{"compound": "diamond cubic Si", "system": "substitutional erbium impurity (ErSi), charge -1, Er relaxed off the site, no free-carrier scattering, 1e20 defects/cm³", "method": "r²SCAN + T-matrix and Boltzmann transport", "remark": "this method missed its lab check on dopants that give free carriers; rough, as an atom is too loosely held to be harmonic", "lattice thermal conductivity reduction at room temperature [%]": 79, "thermal resistivity increment ΔW (300 K) [m K/kW]": 23}
{"compound": "3C-SiC", "space_group": "F-43m", "system": "La on Si's site, neutral, 1 unpaired electron, 1e20 defects/cm³", "method": "r²SCAN + T-matrix and Boltzmann transport", "remark": "this method missed its lab check; leaves out scattering by the defect's spin or reorientation; may not be converged in the phonon mesh", "lattice thermal conductivity reduction at room temperature [%]": 70, "thermal resistivity increment ΔW (300 K) [m K/kW]": 4.5}
{"compound": "MgO", "space_group": "Fm-3m", "system": "C on Mg's site, charge +2, C relaxed off the site, no free-carrier scattering, 1e20 defects/cm³", "method": "HSE06 (partly with r²SCAN force constants) + T-matrix and Boltzmann transport", "remark": "the same calculation in r2SCAN missed its lab check on dopants that give free carriers; the defect's scattering is probably a little low", "lattice thermal conductivity reduction at room temperature [%]": 34, "thermal resistivity increment ΔW (300 K) [m K/kW]": 9.3}
{"compound": "α-Al2O3", "system": "cerium substitutional on aluminum (CeAl), charge +1, no free-carrier scattering, 1e20 defects/cm³, averaged over directions", "method": "r²SCAN + T-matrix and Boltzmann transport", "remark": "this method missed its lab check on dopants that give free carriers; the defect's scattering is probably a little low; may not be converged in the phonon mesh", "lattice thermal conductivity reduction at room temperature [%]": 35, "thermal resistivity increment ΔW (300 K) [m K/kW]": 13}
{"compound": "cubic diamond (C)", "system": "substitutional oxygen impurity (OC), charge -1, 1 unpaired electron, no free-carrier scattering, 1e20 defects/cm³", "method": "PBEsol (partly with r²SCAN force constants) + T-matrix and Boltzmann transport", "remark": "the same calculation in r2SCAN missed its lab check on dopants that give free carriers; leaves out scattering by the defect's spin or reorientation; rough, as its spin state depends on the k-points", "lattice thermal conductivity reduction at room temperature [%]": 72, "thermal resistivity increment ΔW (300 K) [m K/kW]": 1.1}
{"compound": "zinc-blende GaAs", "system": "iron substitutional on gallium (FeGa), neutral, 5 unpaired electrons, 1e20 defects/cm³", "method": "HSE06 (partly with r²SCAN force constants) + T-matrix and Boltzmann transport", "remark": "the same calculation in r2SCAN missed its lab check; leaves out scattering by the defect's spin or reorientation; the change in the bonds probably reaches beyond the atoms calculated", "lattice thermal conductivity reduction at room temperature [%]": 19, "thermal resistivity increment ΔW (300 K) [m K/kW]": 5.0}
{"compound": "wurtzite GaN", "space_group": "P63mc", "system": "As on N's site, charge +1, 1 unpaired electron, no free-carrier scattering, 1e20 defects/cm³, averaged over directions", "method": "PBEsol (partly with r²SCAN force constants) + T-matrix and Boltzmann transport", "remark": "the same calculation in r2SCAN missed its lab check on dopants that give free carriers; the defect's scattering is probably a little low; leaves out scattering by the defect's spin or reorientation; rough, as its electronic state depends on the k-points; sensitive to a small gap between the defect's levels", "lattice thermal conductivity reduction at room temperature [%]": 60, "thermal resistivity increment ΔW (300 K) [m K/kW]": 6.8}
{"compound": "2H-AlN", "system": "lithium substitutional on aluminum (LiAl), charge -2, no free-carrier scattering, 1e20 defects/cm³, averaged over directions", "method": "HSE06 (partly with r²SCAN force constants) + T-matrix and Boltzmann transport", "remark": "the same calculation in r2SCAN missed its lab check on dopants that give free carriers; the defect's scattering is probably a little low", "lattice thermal conductivity reduction at room temperature [%]": 35, "thermal resistivity increment ΔW (300 K) [m K/kW]": 1.6}
{"compound": "beta-Ga2O3", "system": "phosphorus substitutional on gallium (PGa), tetrahedral Ga site, charge +2, no free-carrier scattering, 1e20 defects/cm³, averaged over directions", "method": "HSE06 (partly with r²SCAN force constants) + T-matrix and Boltzmann transport", "remark": "the same calculation in r2SCAN missed its lab check on dopants that give free carriers; the defect's scattering is probably a little low; probably a little high, from the phonon mesh", "lattice thermal conductivity reduction at room temperature [%]": 16, "thermal resistivity increment ΔW (300 K) [m K/kW]": 12}
{"compound": "cubic BN", "system": "iron substitutional on boron (FeB), charge +1, no free-carrier scattering, 1e20 defects/cm³", "method": "r²SCAN + T-matrix and Boltzmann transport", "remark": "this method missed its lab check on dopants that give free carriers; the defect's scattering is probably a little low", "lattice thermal conductivity reduction at room temperature [%]": 55, "thermal resistivity increment ΔW (300 K) [m K/kW]": 1.5}